DFT results

| Crystal | Space group | Case | Functional | Remark | Result |
|---|---|---|---|---|---|
| Al4 Pd1 Si1(11-20) slab | R-3m | 4.2 Å thick | mTASK | doubtful | density of electronic states g(E) within roughly 0.2 eV on either side of the Fermi level 0.354 states/eV per atom |
| Zr4AuAg | P4/mmm | (110) surface, 4.6 Å film | PBEsol | - | density of electronic states g(E) within roughly 0.2 eV on either side of the Fermi level 1.375 states/eV per atom |
| Cu5Sb | C2/m | - | PBEsol | - | density of electronic states g(E) within roughly 0.2 eV on either side of the Fermi level 0.266 states/eV per atom; polycrystalline shear modulus in the Voigt-Reuss-Hill approximation 38.46 GPa; modulus of elasticity (Hill average) 105.2 GPa; Voigt-Reuss-Hill Poisson ratio ν_VRH 0.367; polycrystalline longitudinal sound velocity 4.453 km/s; aggregate shear-wave velocity VS 2.041 km/s |
| Nb2 Pd1(101) slab | I4/mcm | 6.0 Å thick | AM05 | - | density of electronic states g(E) within roughly 0.2 eV on either side of the Fermi level 1.085 states/eV per atom |